First-principles data

When tetragonal ZnY2Sb4 [I-4m2] (no spin) is calculated with r2SCAN meta-GGA, the formation energy is -0.8 eV/atom.